{"compound": "TiN on ZnTe(110)", "method": "r²SCAN with HSE06 band edges", "remark": "this method failed a lab check: a barrier's change between two contacts on one III–V crystal; this method failed a lab check: a barrier's change between two nitrides or other such compounds on Si or Ge", "electron barrier [eV]": 1.47, "hole barrier [eV]": 0.484}
{"compound": "Fm-3m LaMg3(110) on Fm-3m Cu(110), fit 4", "method": "r²SCAN+rVV10", "work of separation [J/m²]": 2.47, "shortest distance across [Å]": 2.48, "contact potential [eV]": -0.962}
{"compound": "titanium nitride (100)/tungsten carbide (101̄0) interface", "method": "r²SCAN+rVV10", "work of separation [J/m²]": 2.13, "shortest distance across [Å]": 2.17, "contact potential [eV]": -2.64}
{"compound": "scandium monoselenide (100)/neodymium(III) sulfide (100) interface", "method": "r²SCAN+rVV10", "remark": "this method failed a lab check: work of separation", "work of separation [J/m²]": 0.998}
{"compound": "silver(100)/magnesium orthosilicate (100) interface", "method": "r²SCAN+rVV10", "remark": "this method failed a lab check: work of separation", "work of separation [J/m²]": 0.843}
{"compound": "zirconium silicate (100)/barium hexafluoronickelate(IV) (112̄0) junction", "method": "r²SCAN+rVV10 with HSE06 band edges", "valence offset (film less substrate) [eV]": 1.87, "conduction offset (film less substrate) [eV]": 4.38}
{"compound": "Co₂FeGa(110)/silver(110) interface", "method": "r²SCAN+rVV10", "work of separation [J/m²]": 2.57, "shortest distance across [Å]": 2.60, "contact potential [eV]": 0.518}
{"compound": "gallium phosphide (110)/Y₆WO₁₂(011̄2) junction", "method": "r²SCAN+rVV10 with HSE06 band edges", "valence offset (film less substrate) [eV]": 1.84, "conduction offset (film less substrate) [eV]": -0.368}